Simulation summary

| Compound | Space group | System | Theory | Result |
|---|---|---|---|---|
| hexagonal Cs2Ti2NbTe5 | P-6m2 | double counting: fixed, bands: r2scan, kelvin: 600 | r2SCAN+DMFT at 600 K with a fixed double counting, paramagnetic | PM-state E_gap (DMFT) 0.0 eV; maximum persistent local magnetic moment along one axis in the paramagnetic state (DMFT) 0.91 Bohr magnetons; largest single-axis instantaneous local moment from dynamical mean-field theory 1.78 Bohr magnetons |
| Ba2CrRuO6 | P63mc | - | DFT-r2SCAN | cell volume per atom 13.3 Å3/atom |
| triclinic Tl4Ag2Hg5Te8 | P-1 | - | r2SCAN+rVV10 | formation energy per atom -0.20 eV per atom |
| orthorhombic Mg3B2N4 | Ccce | - | DFT-r2SCAN | cell volume per atom 14.4 Å3/atom |
| tetragonal Ag2InGaSe4 | I-4 | - | r2SCAN+rVV10 | cell volume per atom 26.1 Å3/atom |
| trigonal Cu2ZnGe2 | P-3m1 | - | DFT-r2SCAN | formation energy per atom 0.15 eV per atom |
| tetragonal Nb5GaSb2 | I4/mcm | - | DFT-r2SCAN | formation energy per atom -0.39 eV per atom |
| trigonal Ga3Se4 | P-3m1 | - | r2SCAN+rVV10 | formation energy per atom -0.63 eV per atom |